[DFT-r2SCAN] C9Sc3Zr7 in P1, #1: rigidity modulus = 140 GPa, Young's modulus of elasticity = 335 GPa
[r2SCAN, with faces that a learned potential relaxed and DFT didn't] Nb5PSi3 in P6_3/mcm, #193, face: (0 0 1): nanoparticle formation energy ΔE_f at a size of 5 nm, using slab models relaxed only with a machine-learned interatomic potential = -0.426 eV/atom